DFT results

formula  space group  method  remark  energy of formation [eV per atom]
GdScO3  Pnma  SCAN+rVV10  doubtful: it includes the strain energy of another functional's geometry  -3.91
AgPtAu2Al4  No. 4  PET-OMat-S (machine-learned potential)  -  -0.46
Sc4IrNi2Cu  No. 166  r²SCAN+rVV10  -  -0.61
NbWCo10Pt2Al2  No. 44  PBEsol  -  -0.21
Cu4ZrSnS6  No. 8  HSE06  doubtful: it includes the strain energy of another functional's geometry  -0.67
Zr3NbTe8  No. 166  rVV10  -  -0.69
TlSbTeO6  No. 149  PBEsol  -  -1.16
SrCa3Mg4  P4/mmm  MACE-MPA-0 (machine-learned potential)  -  -0.07
MgMn2F6  No. 148  HSE06  -  -3.10
Y6PtZn5  Cmmm  PET-MAD-S 1.6 (machine-learned potential)  -  -0.57
TiRuIrAl  F-43m  HSE06  doubtful: it includes the strain energy of another functional's geometry  -1.28
Pb4SeTeS2  Cmmm  AM05  -  -0.44